Simulation summary

## RbRh2As2 (I4/mmm)
r2SCAN+rVV10 results
average C_abs/V of a small sphere in water (λ = 700–1350 nm): 8.1 μm² per μm³
average C_abs/V of a small sphere in water (λ = 400–700 nm): 13.6 μm² per μm³

## Ti2VAu (#131), wavelength: 633, thickness: 10
r²SCAN results
average C_abs/V of a small sphere in water (λ = 700–1350 nm): 2.7 μm² per μm³
avg. imaginary dielectric constant from band-to-band transitions (800–2500 nm): 63.7

## SrPd2Si2 (#129)
r²SCAN results
average C_abs/V of a small sphere in water (λ = 700–1350 nm): 4.1 μm² per μm³
average C_abs/V of a small sphere in water (λ = 400–700 nm): 38.6 μm² per μm³

## Pt6Si (#123)
r²SCAN results
average C_abs/V of a small sphere in water (λ = 700–1350 nm): 4.0 μm² per μm³
average C_abs/V of a small sphere in water (λ = 400–700 nm): 16.3 μm² per μm³

## BaRhSn2Sb (I4mm), wavelength: 633, thickness: 10
PBEsol results
average C_abs/V of a small sphere in water (λ = 700–1350 nm): 5.7 μm² per μm³
avg. imaginary dielectric constant from band-to-band transitions (800–2500 nm): 33.7

## NiHgIn4 (#65)
r²SCAN results
average C_abs/V of a small sphere in water (λ = 700–1350 nm): 2.7 μm² per μm³
average C_abs/V of a small sphere in water (λ = 400–700 nm): 10.6 μm² per μm³

## Ag2Te3Se (#164), wavelength: 633, thickness: 10
PBEsol results
average C_abs/V of a small sphere in water (λ = 700–1350 nm): 2.2 μm² per μm³
avg. imaginary dielectric constant from band-to-band transitions (800–2500 nm): 82.7

## LiNiSb (#166)
r²SCAN results
average C_abs/V of a small sphere in water (λ = 700–1350 nm): 7.7 μm² per μm³
average C_abs/V of a small sphere in water (λ = 400–700 nm): 31.9 μm² per μm³